Calculated properties

a-Al<sub>2</sub>O<sub>3</sub> (7.2 OH/nm²), reaction OH* + EtOH → OEt* + H2O (EtOH = ethanol), 1.11 nm² supercell by HSE06-D3(BJ)//r2SCAN+rVV10 (remark: r2SCAN+rVV10 missed its lab check on barriers; one patch of a glass that a learned potential made; the slab has a lower form) -> activation energy from the adsorbed state 0.95 eV, E<sub>TS</sub> − E(separated reactants) -0.14 eV